Crystal, System, Theory, Remark, Mean nearest-neighbor distance of Hg [Å], Displacement of Hg from the lattice site [Å], Mean nearest-neighbor distance of the replaced atom in the undoped host [Å]
bulk InAs (F-43m) in which Hg substitutes for 6.25% of the In (N_Hg = 1.1×10²¹ cm⁻³), "periodic array of neutral dopants, at the undoped r2SCAN+rVV10 lattice, site symmetry -43m", r²SCAN, not checked against measurements, 2.627, 0.00, 2.634